Calculated properties

Y2W2O9 (P21/c) by r²SCAN → elastic stiffness constant C44 23.9 GPa, elastic stiffness constant C55 85.9 GPa, elastic stiffness constant C66 79.5 GPa, elastic stiffness constant C15 -33.6 GPa, elastic stiffness constant C25 -3.3 GPa, elastic stiffness constant C35 24.6 GPa
Ca4 Ga2 Ge5 (P2/m) by r²SCAN → 3d-projected local density of states at the Fermi level per eV per calcium atom 0.19, 4s-projected local density of states at the Fermi level per eV per gallium atom 0.010, 4p-projected local density of states at the Fermi level per eV per gallium atom 0.18, 4s-projected local density of states at the Fermi level per eV per germanium atom 0.030, 4p-projected local density of states at the Fermi level per eV per germanium atom 0.23
Cs1 P2 S7 Sc1 (C2) by r2SCAN+rVV10 → E_form -1.0 eV atom⁻¹
Ag1 Au1 Ba1 Ca1 (Amm2) by r²SCAN → Fermi-level density of states 0.66 per eV per atom
In1 Mg1 Zr4 (Cmmm) by r²SCAN → reflectance at 450 nm 53 %, reflectance at 550 nm 55 %, reflectance at 633 nm 55 %, reflectance at 650 nm 56 %
Co2Rh (Cm) by r²SCAN → elastic stiffness constant C11 370 GPa, elastic stiffness constant C12 155 GPa, elastic stiffness constant C13 168 GPa, elastic stiffness constant C22 332 GPa, elastic stiffness constant C23 179 GPa, elastic stiffness constant C33 345 GPa
Cu11 Ga1 La1 (C2/m) by r²SCAN → Ga 4s electron count per atom (filled states) 1.3, centroid of the occupied Ga 4s PDOS (E_F = 0) -7.35 eV, Ga 4p electron count per atom (filled states) 2.9, centroid of the occupied Ga 4p PDOS (E_F = 0) -3.59 eV
Ac2 Cr1 O6 (C2/c) by r²SCAN → V/N 16 Å^3/atom
MgAl4VO8 (R3m) by r2SCAN+U → B/G 1.94, longitudinal speed of sound 9.40 km s⁻¹, transverse sound velocity 5.20 km s⁻¹, mean acoustic wave velocity 5.79 km s⁻¹, Debye temp. 811 K, minimum lattice contribution to the thermal conductivity 2.4 W/mK
Pd4 Sn12 Sr1 (Im-3) by r²SCAN → 4d-projected local density of states at the Fermi level per eV per strontium atom 0.30, 4d-projected local density of states at the Fermi level per eV per palladium atom 0.097, 5s-projected local density of states at the Fermi level per eV per tin atom 0.042, 5p-projected local density of states at the Fermi level per eV per tin atom 0.48
As2 Ga2 O7 Rb2 (P-3m1) by HSE06 → calculated min. direct gap 5.59 eV, calculated band gap in the presence of spin-orbit coupling 5.54 eV
Li2 Ni1 O7 P2 (P21) by r2SCAN+U → ΔE_hull 9 meV per atom, crystallographic density D_x 3.06 g/cm³
C6H6CeNO8S (P-1) by r2SCAN+rVV10 → cerium site moment 0.94 μB
Cs1 S8 Tl2 U3 (Cm) by r2SCAN+rVV10 → calculated min. direct gap 0.31 eV, calculated band gap in the presence of spin-orbit coupling 0.18 eV
Fe4 Mn1 O10 Sr5 (Fmmm) by r2SCAN+U → N_V (300 K) 1.8e+20 cm^-3, splitting between the top valence band and the next same-spin band 0.59 eV, depth of the opposite-spin valence-band top below the VBM 0.07 eV
Cu8Au4Ge (Pmm2) by r²SCAN → ε_2^inter(0.5 eV) 168, ε_2^inter(0.75 eV) 75, ε_2^inter(1 eV) 42, ε_2^inter(1.25 eV) 27, ε_2^inter(1.5 eV) 15, ε_2^inter(2 eV) 10
Au2 Pd3 Ta1 (Cmmm) by r²SCAN → ρλ along the worst axis 40.0 ×10⁻¹⁶ Ω m²
In1 O6 Ru1 Zn2 (C2/c) by r2SCAN shifted to the HSE06 gap → refractive index n (λ → ∞) 2.33, electronic dielectric constant 5.43, refractive index at 589 nm 2.55, birefringence Δn at long wavelengths 0.221, birefringence Δn at 589 nm 0.356, photon energy at which the direct absorption coefficient reaches 1 μm⁻¹ 2.44 eV
Bi1 F6 Zn1 (P-31c) by r²SCAN (remark: metallic, and in good metals electrons carry most of the heat) → B/G 1.19, longitudinal speed of sound 3.16 km s⁻¹, transverse sound velocity 1.99 km s⁻¹, mean acoustic wave velocity 2.19 km s⁻¹, Debye temp. 268 K, minimum lattice contribution to the thermal conductivity 0.67 W/mK
Ag1 O3 Ru1 (R-3c) by r²SCAN (remark: elastically unstable) → elastic stiffness constant C11 200 GPa, elastic stiffness constant C12 111 GPa, elastic stiffness constant C13 77.0 GPa, elastic stiffness constant C33 123 GPa, elastic stiffness constant C44 -1.2 GPa, elastic stiffness constant C14 -5.4 GPa
Hf3 Ni1 Sb2 Ti3 (P-62m) by r²SCAN → 5d-projected local density of states at the Fermi level per eV per hafnium atom 0.73, 3d-projected local density of states at the Fermi level per eV per titanium atom 0.93, 3d-projected local density of states at the Fermi level per eV per nickel atom 0.50, 5s-projected local density of states at the Fermi level per eV per antimony atom 0.007, 5p-projected local density of states at the Fermi level per eV per antimony atom 0.050
Cd1 Cl2 O2 (C2/m) by r2SCAN+rVV10 shifted to the HSE06 gap → RI at 589 nm (23° from the c axis) 1.63, RI at 589 nm (along b) 1.67, 589 nm refractive index along an indicatrix axis inclined at 15° to a 1.77
Ir1 Zn11 Zr1 (C2/m) by r²SCAN → ρλ along the worst axis 20.4 ×10⁻¹⁶ Ω m²
Ag1 Bi2 O8 Pu1 (C2/m) by r²SCAN → nearest-neighbour bond length d(Pu–O) 1.83 angstrom, nearest-neighbour bond length d(Ag–O) 2.03 angstrom, nearest-neighbour bond length d(Bi–O) 2.18 angstrom
Br1 Co1 O2 Sb1 (P21/m) by r2SCAN+U+rVV10 → electron effective mass m* 7.30 m_e
Ca2 Ni3 P4 Pd1 (P-4m2) by r²SCAN → E_form -0.9 eV atom⁻¹
Y6AsTe5 (C2/m) by r2SCAN+rVV10 → ε_2^inter(0.5 eV) 66, ε_2^inter(0.75 eV) 40, ε_2^inter(1 eV) 20, ε_2^inter(1.25 eV) 9.2, ε_2^inter(1.5 eV) 5.5, ε_2^inter(2 eV) 3.4
Co1 Hf1 Pt2 (P4/mmm) by r²SCAN → calculated band gap in the presence of spin-orbit coupling 0.00 eV
Ir1 Sr2 (Fm-3m) by r²SCAN → real permittivity ε′ at 633 nm -2.8, imaginary part of the dielectric function at 633 nm 9.9
Cd1 O12 Pu3 Rb4 (Im-3m) by r2SCAN+U → ΔE_hull 20 meV per atom, crystallographic density D_x 7.24 g/cm³
Ca2 Ge1 Se4 (P21) by HSE06 → calculated min. direct gap 2.43 eV, calculated band gap in the presence of spin-orbit coupling 2.34 eV
Ba2 Ge1 Sn4 Zn3 (P-4m2) by r²SCAN → bare Drude plasma energy 4.76 eV, lowest of the three principal unscreened plasma energies 0.96 eV, lowest-energy plasmon 11.51 eV, absorptance averaged over the solar spectrum in the opaque limit 40 %, VLT (10 nm film) 20 %, energy width ΔE of the hyperbolic window 0.32 eV